| Formula | Space group | Case | Functional | Remark | Result |
|---|---|---|---|---|---|
| baddeleyite (ZrO2) | - | complex of a Ga-on-Zr substitution and a Nb-on-Zr substitution, charge +1, spin 1/2, about C1 symmetry, nucleus: Nb with 7 O at 1.93 to 2.31 Å, part of the defect, 4.1 Å from the atom with the most spin | DD-PBE0 on HSE06 geometries | transition-metal guests' couplings missed their lab check; a lower, rearranged state exists | isotropic ⁹³Nb hyperfine coupling a 0.74 MHz; axial ⁹³Nb hyperfine coupling b (A∥ = a + 2b) 0.34 MHz |
| monoclinic HfO2 | P2_1/c, #14 | complex of a F-on-O substitution and a Nb-on-Hf substitution, charge +1, spin 1/2, on the O site with 3 Hf at a mean 2.08 Å, about C1 symmetry, nucleus: Nb with 6 O at 1.99 to 2.21 Å and 1 F at 2.22 Å, part of the defect and with the most spin | HSE | transition-metal guests' couplings missed their lab check; much of the isotropic part may be the PAW potential's error; the PAW potential put a test molecule's isotropic part far off; the orbital term is left out, and may be large | isotropic ⁹³Nb hyperfine coupling a -284 MHz |